First-principles data

## LaIr3Ge2 [P6/mmm]
HSE results
remark: doubtful: it includes the strain energy of another functional's geometry
formation energy per atom: -0.8 eV per atom

## LiNbO3-type SnZnO3, uniaxial [0001] strain of +2.25%
rigid-ion Morse (force field) results
strain energy E_s: 4.221 meV atom⁻¹
uniaxial stress σ (positive in tension): 5.496 GPa

## Hf5BN4 [No. 87], 6 GPa
PET-MAD-S 1.6 (machine-learned potential) results
cell volume per atom: 12 Å3/atom

## Mg4AgPt3Sb4 [P-43m]
HSE results
remark: doubtful: it includes the strain energy of another functional's geometry
formation energy referenced to the F-43m phases of MgPtSb and MgAgSb: 0.924 meV atom⁻¹

## AlZnRh2 [No. 123]
GGA-PBEsol results
orientation-averaged ρλ product: 11.79 10⁻¹⁶ Ω m²
(ρλ)_ab: 11.29 10⁻¹⁶ Ω m²
c-axis resistivity–mean free path product: 12.91 10⁻¹⁶ Ω m²
Hill-averaged Poisson ratio: 0.285
polycrystalline longitudinal sound velocity: 6.051 km/s
v_t (polycrystal): 3.316 km/s

## Ge2Si7C [No. 160]
HSE results
computed E_g: 0.0 eV

## AlTaO4 [P2/c], on the lattice of AlVO4
r²SCAN results
mean NN distance: 1.824 angstrom
⟨d_NN⟩ (Ta site, 6-fold coordination): 1.954 angstrom

## ZnMg2O3 [No. 71]
SevenNet-l3i5 (machine-learned potential) results
cell volume per atom: 10 Å3/atom

## AgAuNiSr [No. 160]
HSE results
remark: without LO-TO splitting
highest-frequency Γ mode without LO–TO splitting: 195 1/cm

## Al5Ni [No. 12]
GGA-PBEsol results
K_0: 107 GPa

## LiH [No. 160], biaxially strained by -4.5% in the (0001) plane
GGA-PBEsol results
computed E_g: 3.0 eV

## ZnLi2GeS2Se2 [No. 5]
PET-OMAD-S (machine-learned potential) results
cell volume per atom: 21 Å3/atom